the reaction CHCH(O)CHC* + O* → CCHCH(C)O* + OH* on Ir(111) | RPBE//rev-vdW-DF2 (remark: a much lower path may exist) | barrier height from the separately adsorbed reactants: 1.45 eV
the reaction hfac* + HCOOH* → Hhfac* + HCOO* on Rh(211), Hhfac: hexafluoroacetylacetone (enol), hfac: hexafluoroacetylacetonate | r2SCAN+rVV10//rev-vdW-DF2 (remark: the same calculation in rev-vdW-DF2 missed its lab check; the slab's lower magnetic state isn't used) | barrier height from the separately adsorbed reactants: 0.14 eV
surface step SiH₄* + F* → SiH₃* + HF* on the (111) face of molybdenum | RPBE//rev-vdW-DF2 (remark: the barrier may be far too high, as the path may not begin at the reactant's lowest pose; probably too high; only an estimate, as no saddle converged) | barrier height from the separately adsorbed reactants: 0.76 eV
reaction Ir(acac)3* + H* → Ir(acac)2* + Hacac* on Si-terminated IrSi(011) (axes b < a < c), Hacac: acetylacetone (enol), acac: acetylacetonate | r2SCAN+rVV10//rev-vdW-DF2 (remark: the same calculation in rev-vdW-DF2 missed its lab check; only an estimate, as no saddle converged) | barrier height from the separately adsorbed reactants: 2.11 eV
surface step CH₃C(C)CH* + O* → CH₂C(C)CH* + OH* on the (10-15) face of ruthenium | rev-vdW-DF2 (remark: this method missed its lab check) | barrier height from the separately adsorbed reactants: 1.47 eV
the reaction Al(C2H5)3Br* + TiBr3* → Al(C2H5)2Br* + Ti(C2H5)Br3* on Al-terminated γ-TiAl(110) | r2SCAN+rVV10//rev-vdW-DF2 (remark: the same calculation in rev-vdW-DF2 missed its lab check; the energy of spin polarization is rev-vdW-DF2's; the slab's lower magnetic state isn't used) | barrier height from the separately adsorbed reactants: 0.26 eV
elementary step RuH₂(ads) + H(ads) → RuH(ads) + H₂(ads) on CsCl-type RuSi(110) with Ru/Si termination | r2SCAN+rVV10//rev-vdW-DF2 (remark: the same calculation in rev-vdW-DF2 missed its lab check; the path may rise further; only an estimate, as no saddle converged) | barrier height from the separately adsorbed reactants: 0.65 eV
reaction Co(tmeda)Cl2* + SiI3* → Co(tmeda)Cl* + SiClI3* on Si-terminated CoSi2(111), tmeda: tetramethylethylenediamine | r2SCAN+rVV10//rev-vdW-DF2 (remark: the same calculation in rev-vdW-DF2 missed its lab check; close to its periodic image, so may depend on the cell's size; the path may rise further; the barrier may be far too high, as the path may not begin at the reactant's lowest pose; only an estimate, as no saddle converged) | barrier height from the separately adsorbed reactants: 1.58 eV
the reaction N(CH3)2* + N2H4* → HN(CH3)2* + NH2NH* on W(110) | optB88-vdW//rev-vdW-DF2 (remark: the same calculation in rev-vdW-DF2 missed its lab check) | barrier height from the separately adsorbed reactants: 0.49 eV
surface step CH₃OH* + Cl* → CH₃O* + HCl* on the (111) face of nickel | r2SCAN+rVV10//rev-vdW-DF2 (remark: the same calculation in rev-vdW-DF2 missed its lab check) | barrier height from the separately adsorbed reactants: 1.23 eV
*AlH₃ + *CuI → *AlH₃I + *Cu on Al-terminated θ-phase CuAl₂(001) | r2SCAN+rVV10//rev-vdW-DF2 (remark: the same calculation in rev-vdW-DF2 missed its lab check) | barrier height from the separately adsorbed reactants: 0.73 eV